Calculated properties

formula  space group  system  functional  remark  result
NiAl  Pm-3m, cubic  step along [011] on the Al-terminated (100) surface, unreconstructed, one layer high, from the vicinal (2 -1 1) surface with terraces 4.0 Å wide, third lowest-energy edge termination in PBEsol at midway chemical potentials, whose least coordinated atom is Al with 4 neighbours, with 1 more Al atom per period than the crystal and its terraces would have, for the Al atom with 11 neighbours within 2.98 Å  GGA-PBEsol  -  displacement u⊥ from the bulk lattice site (normal to the vicinal plane, positive outwards) 0.02 angstrom; average change from bulk in the lengths of bonds to neighboring atoms -0.5 %
Cu  Fm-3m, cubic  [001] step on the (110) surface, unreconstructed, one layer high, from the vicinal (320) surface with terraces 6.3 Å wide, for the Cu atom with 9 neighbours within 3.03 Å  GGA-PBEsol  -  displacement u⊥ from the bulk lattice site (normal to the vicinal plane, positive outwards) -0.01 angstrom; average change from bulk in the lengths of bonds to neighboring atoms -0.8 %; occupied d-band center relative to the Fermi level -2.59 eV
RuAl  Pm-3m  step along [1-10] on the (110) surface, unreconstructed, one layer high, from the vicinal (5 5 -1) surface with terraces 14.9 Å wide, second lowest-energy edge termination in PBEsol at midway chemical potentials, whose least coordinated atom is Ru with 7 neighbours, with 0.5 fewer Al atoms per period than the crystal and its terraces would have, for the Al atom with 11 neighbours within 3.09 Å  GGA-PBEsol  -  displacement u⊥ from the bulk lattice site (normal to the vicinal plane, positive outwards) -0.01 angstrom; average change from bulk in the lengths of bonds to neighboring atoms 0.1 %
TiN(110) slab  Fm-3m, cubic  16.5 Å slab, relaxed in the 1×1 cell, cut between atomic planes 1.50 Å apart, with Ti and N outermost on both sides, for the Ti atom 1.35 Å below the outermost atom  r2SCAN meta-GGA  r2SCAN probably overstates the clean faces' magnetism  outward displacement from the ideal bulk position 0.10 angstrom; in-plane displacement from the bulk position 0.00 angstrom; q_Bader 1.85 e; nearest Ti–N separation 2.015 angstrom
Ru  P63/mmc, hexagonal  [-12-10] step on the (10-10) surface, unreconstructed, terrace ending in a close pair of planes, one layer high, from the vicinal (20-21) surface with terraces 8.5 Å wide, second lowest-energy edge termination in PBEsol, whose least coordinated atom is Ru with 6 neighbours, mean over the Ru atoms with 10 neighbours within 3.15 Å  GGA-PBEsol  -  displacement u⊥ from the bulk lattice site (normal to the vicinal plane, positive outwards) 0.00 angstrom; average change from bulk in the lengths of bonds to neighboring atoms -0.8 %; occupied d-band center relative to the Fermi level -3.08 eV
CoSi2  -  non-close-packed step running along [11-2] on the (111) surface, fluorite structure, unreconstructed, terrace ending in a whole Si-Co-Si layer, one layer high, from the vicinal (132) surface with terraces 7.5 Å wide, lowest-energy edge termination in PBEsol at midway chemical potentials, whose least coordinated atom is Si with 5 neighbours, with 1 more Si atom per period than the crystal and its terraces would have, mean over the Si atoms with 6 neighbours within 2.76 Å  GGA-PBEsol  -  displacement u⊥ from the bulk lattice site (normal to the vicinal plane, positive outwards) -0.12 angstrom; average change from bulk in the lengths of bonds to neighboring atoms -2.2 %
Ir  Fm-3m  step along [010] on the (100) surface, unreconstructed, one layer high, from the vicinal (501) surface with terraces 9.6 Å wide, for the Ir atom with 6 neighbours within 3.25 Å  GGA-PBEsol  -  displacement u⊥ from the bulk lattice site (normal to the vicinal plane, positive outwards) -0.18 angstrom; average change from bulk in the lengths of bonds to neighboring atoms -3.4 %; occupied d-band center relative to the Fermi level -2.71 eV
WSi2  -  [1-10] step on the (110) surface, C11b structure, unreconstructed, one layer high, from the vicinal (3 3 -2) surface with terraces 11.7 Å wide, third lowest-energy edge termination in PBEsol at midway chemical potentials, whose least coordinated atom is W with 5 neighbours, with 1 fewer Si atom per period than the crystal and its terraces would have, mean over the W atoms with 8 neighbours within 3.13 Å  GGA-PBEsol  -  displacement u⊥ from the bulk lattice site (normal to the vicinal plane, positive outwards) -0.13 angstrom; average change from bulk in the lengths of bonds to neighboring atoms -1.2 %; occupied d-band center relative to the Fermi level -2.37 eV